First-principles data

Compound  Symmetry  System  Method  Volume per atom [A^3/atom]
Sc3InN4  R-3m  -1% biaxial strain in the (0001) plane  PET-OMAD-S+D3(BJ) (machine-learned potential)  11.1
AlB2N3  Amm2  under 4 GPa  PET-OMAD-S+D3(BJ) (machine-learned potential)  9.7